{"compound": "gaseous BMe2(NHiPr)", "method": "PBE0-D3(BJ)", "central-atom-to-ligand B-C distance [Å]": 1.583, "central-atom-to-ligand B-N distance [Å]": 1.399, "intrinsic atomic orbital charge on the central B [e]": 0.34, "central-atom B charge from Bader charge analysis [e]": 2.06}
{"compound": "aqueous-phase [Co(C2H3N3)(H2O)5]3+", "system": "octahedral, singlet, ligand bound by 1 ring N, protonated at ring N; ligand, in any protonation state: 1,2,4-triazole", "method": "ωB97M-V/SMD//B3LYP-D4 with no outer waters", "E_HOMO [eV]": -11.183, "LUMO eigenvalue (state may have diffuse character) [eV]": -1.415, "solvation free energy (continuum model) [kJ mol⁻¹]": -1816.7, "magnitude of the dipole moment with the center of mass as origin [D]": 5.00}
{"compound": "cyclo[SiSiSi](ad) → SiSiSi(ad) isomerization at the Ru(0001) surface", "method": "r²SCAN+rVV10//rev-vdW-DF2", "remark": "the same calculation in rev-vdW-DF2 missed its lab check; an adsorbate's atoms are at most weakly bonded to each other", "transition-state energy relative to the adsorbed reactant [eV]": 0.47}
{"compound": "5-layer stack of WS2 in AbA BaB AcA CaC AcA stacking", "system": "stacking listed bottom to top, anions in uppercase", "method": "rev-vdW-DF2 with spin-orbit coupling", "remark": "not checked against measurements", "valence band edge E_v at the zone centre relative to the vacuum above the top surface [eV]": -5.377, "layer-projected weight of the valence band maximum (VBM) on layer 1 from the bottom [%]": 3, "layer-projected weight of the valence band maximum (VBM) on layer 2 from the bottom [%]": 19, "layer-projected weight of the valence band maximum (VBM) on layer 3 from the bottom [%]": 39, "layer-projected weight of the valence band maximum (VBM) on layer 4 from the bottom [%]": 32, "layer-projected weight of the valence band maximum (VBM) on layer 5 from the bottom [%]": 7}
{"compound": "AlCl3 on pristine rutile-type TiO2(110)", "system": "coverage 0.87 × 10¹⁴ cm⁻², molecular state", "method": "RPBE-D3//r²SCAN+rVV10", "remark": "not checked against measurements; depends on the slab's thickness; counts from the monomer, though the vapour can be largely dimers", "E_ads (negative for stable adsorption) [eV]": -2.00}
{"compound": "ZnEt2 adsorbed on bare NiSi(010), in the setting Pnma, whose b is the shortest axis", "system": "coverage 0.44 × 10¹⁴ cm⁻², molecular state", "method": "r²SCAN+rVV10", "remark": "the thin slab distorts; the surface is metastable, as it has a lower form; at best metastable, as a reacted form is lower in r2SCAN+rVV10", "minimum Zn-Ni distance between adsorbate Zn and surface Ni [Å]": 2.40, "minimum Zn-Si distance between adsorbate Zn and surface Si [Å]": 2.51, "minimum C-Ni distance between adsorbate C and surface Ni [Å]": 2.17, "maximum change in Zn–C bond length upon adsorption [Å]": 0.195, "largest-magnitude change in C-C bond length on adsorption (signed) [Å]": -0.018}
{"compound": "amorphous SiO2 with 4.1 OH per nm²", "system": "reaction O-H* + Ta(NMe2)5 → O-Ta(NMe2)4* + HNMe2 (Ta(NMe2)5 = pentakis(dimethylamido)tantalum) at a full inhibitor layer of acetic acid (bound by AcOH + OH* → C2H3O2* + H2O; 3.4 per nm²), less one molecule per cell,, 1.45 nm² cell", "method": "ωB97M-V//r²SCAN+rVV10", "remark": "not checked against measurements; from a constrained structure, not a true saddle; one patch of a glass that a learned potential made; the slab has a lower form", "apparent barrier (transition state vs. separated reactants) [eV]": -0.63, "activation barrier from the adsorbed state [eV]": 0.28, "shift of the transition-state energy by the inhibitor, inhibited less uninhibited surface, each at its best site [eV]": 0.52}
{"compound": "binding of F⁻ to [FeF4(H2O)2]⁻ in water to give [FeF5(H2O)]²⁻ and H2O", "method": "PBE0-D3(BJ)/SMD//B3LYP-D4 with no outer waters", "remark": "the same calculation in ωB97M-V/SMD missed its lab check; the method's mean absolute error on like measurements is 8.8 log units", "log K for binding at 25 °C": 9.3}
{"compound": "H2O on clean β-Mo2N(001)", "system": "coverage 0.69 × 10¹⁴ cm⁻², molecular state", "method": "r²SCAN+rVV10", "remark": "the surface is metastable, as it has a lower form", "surface distortion energy [eV]": 0.06, "E_def(adsorbate) [eV]": 0.01, "interaction energy between the deformed adsorbate and the deformed surface [eV]": -0.95, "E_ads,nl (nonlocal dispersion part of the adsorption energy) [eV]": -0.15, "ΔE_ZPE on adsorption [eV]": 0.09, "largest harmonic wavenumber of the adsorbed species [cm-1]": 3767}
{"compound": "gaseous Ta(NMe2)2⁻", "system": "triplet, anion of: bis(dimethylamido)tantalum", "method": "ωB97M-V//ωB97X-D3(BJ)", "remark": "the singlet is spin-contaminated, so the true gap is probably about twice this", "electronic energy of the singlet state with respect to the triplet state [eV]": 0.33}
{"compound": "cubic CoSi (cobalt monosilicide)", "space_group": "P2_13, cubic", "system": "Va_Co", "method": "r2SCAN", "relaxation volume V_rel calculated with a supercell of 216 lattice sites [Å3]": -2.6, "minimum distance between the vacant lattice site and Si [Å]": 2.19}
{"compound": "reaction CoH(PF3)4(g) + Al(CH3)3(g) → CoAl(s) + 4 PF3(g) + C2H6(g) + CH4(g)", "method": "r²SCAN+rVV10//rev-vdW-DF2", "remark": "this method missed its lab check, putting depositions too far uphill", "electronic contribution to the reaction energy [eV]": 0.40, "Δ_rG at 200 °C, p_i = 1 bar for every gas [eV]": -2.28, "Δ_rG at 300 °C, p_i = 1 bar for every gas [eV]": -2.81, "Δ_rG at 400 °C, p_i = 1 bar for every gas [eV]": -3.32}